DFT results

rev-vdW-DF2 predicts that GeSi5N8 [Pm] has an electron effective mass of 0.46 m₀.

PET-OMat-S (machine-learned potential) gives monoclinic Pb4SSeTe2 [C2/m] (-1.5% [100] uniaxial strain) an E_strain of 0.820 meV per atom and a uniaxial stress (tension positive) of -0.497 GPa.

PET-MAD-S 1.6+D3(BJ) (machine-learned potential) gives orthorhombic KTlAl2F8 [Cmmm] (remark: without LO-TO splitting) a highest optical phonon frequency at Γ of 657 cm⁻¹.

PW91 predicts that KSbO3 [Fd-3m] (remark: doubtful: it includes the strain energy of another functional's geometry) has a structural energy difference relative to the R-3 form of 40.31 meV per atom.

MACE-MPA-0 (machine-learned potential) predicts that a freestanding sheet of InS (indium monosulfide) (cell parameters taken from InSe) (remark: without LO-TO splitting) has a highest optical phonon frequency at Γ of 260 cm⁻¹.

GW (G0W0 from PBEsol) gives rhombohedral LaYAl2O6 [R32] a computed E_gap of 6.92 eV.

PBE predicts that tetragonal Ba2CaWO6 (barium calcium tungstate) [I4/m] has a static ε_r of 29.2.

optB88-vdW gives trigonal ordered W0.375Mo0.625N [P3m1] (remark: doubtful: it includes the strain energy of another functional's geometry) an enthalpy of formation of -0.60 eV/atom.

PBEsol gives monoclinic Zn2SiGeN4 [Pc] (under biaxial strain of -1% in the (001) plane) an E_strain of 2.700 meV per atom and an avg. in-plane stress (+ = tension) of -3.877 GPa.

optB88-vdW predicts that orthorhombic ZrPtSi [Pnma] (under +1.8% shear between [001] and [010]) has a computed E_gap of 0.00 eV.

MACE-MPA-0 (machine-learned potential) gives WO3 [P4/nmm] (-4.5% biaxial strain in the (110) plane) (remark: doubtful: the result may have an error that comes from the set-up or the analysis; without LO-TO splitting) a highest optical phonon frequency at Γ of 838 cm⁻¹.

Measurements on Cs2LiYCl6 (Fm-3m) find a refractive index of 1.81 (at 305 nm). PBE gives elpasolite CLYC a lowest zone-center optical phonon frequency (negative if imaginary) of 43.91 cm⁻¹, a ⟨ε_∞⟩ of 2.878, a static refractive index n(0) averaged over directions of 1.696 and a birefringence (n_e − n_o) of 0.000.

WC predicts that tetragonal Ni2Ag3Al3 [P4mm] (remark: doubtful: it includes the strain energy of another functional's geometry) has an enthalpy of formation of -0.09 eV/atom.

PBE gives hexagonal Rb5CuSe3 [P-62m] (under biaxial strain of +3% in the (11-20) plane, other dimensions fixed) (remark: doubtful: the gap is so narrow that the bands may be inverted) an electron effective mass of 0.21 m₀.

PBE gives Ni2Ag3Cu2Ga [Pmmm] (-3% biaxial strain in the (001) plane) a longest Cu–neighbour distance in the first coordination sphere of 2.754 Å.

rev-vdW-DF2 predicts that trigonal Pb3C2Ge [P3m1] has a density of 8.604 g/cm3, a mean nearest-neighbour (NN) spacing of 2.387 Å, a length of lattice vector a of 3.940 Å, a length of lattice vector c of 20.62 Å and an average distance from the Pb site to the atoms in its nearest-neighbour shell of 2.365 Å.